DFT results

K3RbSi4 (space group P-43n, no. 218) was studied in LAK, where its formation energy equals -0.11 eV per atom.
Ba3Ta4TcO15 (space group P4/mbm) was studied in DFT-r2SCAN, where its formation energy equals -3.09 eV per atom.
SnTa4As5 (space group Pmm2, no. 25) was studied in r2SCAN+rVV10, where its formation energy equals -0.40 eV per atom.
Within r2SCAN+rVV10, VTiTbN4 (space group P-1, no. 2) is found to have a formation energy of -1.59 eV per atom.